Compound	Symmetry	Method	Mean distance from the Mo site to its 15 nearest neighbours [Å]
Mo2WCo3AlGe2	Pm	GGA-PBEsol	2.844